Task: estimate the harmonic transition-state theory on RPBE//rev-vdW-DF2 result for the reaction Ir(MeCp)(chd)* → Ir(MeCp)* + chd* on Ir(111) precovered with 3.7 NH per nm² (1.61 nm² cell, chd: 1,3-cyclohexadiene) (remark: the layer has a lower arrangement that the search missed; the search may have missed a lower arrangement of the layer; the path may rise further; only an estimate, as no saddle converged; may be too fast, as any rise to the separated fragments isn't counted).
Answer: log10 of the reactive sticking probability at 300 °C, assuming no blocking by the layer -20.1

Task: estimate the harmonic transition-state theory on RPBE//rev-vdW-DF2 result for the reaction Ru(Me-amd)2(CO)2* → Ru(Me-amd)2(CO)* + CO* on Ru(0001) precovered with 7.5 O per nm² (1.59 nm² cell, Me-amd: N,N'-dimethylacetamidinate) (remark: the barrier may be far too high, as the path may not begin at the reactant's lowest pose; may be too fast, as any rise to the separated fragments isn't counted).
Answer: log10 of the reactive sticking probability at 300 °C, assuming no blocking by the layer -28.0

Task: estimate the harmonic transition-state theory on RPBE//rev-vdW-DF2 result for the reaction Mo(CH2CHCH2)Cp(CO)2* → Mo(CH2CCH2)Cp(CO)2* + H* on Mo(321) precovered with 10.8 O per nm² (1.67 nm² cell) (remark: may be too fast, as any rise to the separated fragments isn't counted).
Answer: log10 of the reactive sticking probability at 300 °C, assuming no blocking by the layer -23.5